Calculated properties

monoclinic HfO2 (space group P21/c), interstitial C, net spin 1 μB at charge -3 and 0 μB at charge -4, in a metastable form at charge -3 | DD-r2SCAN (remark: one charge is never the lowest (negative U); the same atoms are lower as another defect; an unsure charge correction; such barriers missed their lab check, and real ones can be far lower) | classical thermal barrier for electron capture from the 1D configuration-coordinate model, starting charge state -3: 0.12 eV | Marcus electron-capture barrier, q = -3: 0.14 eV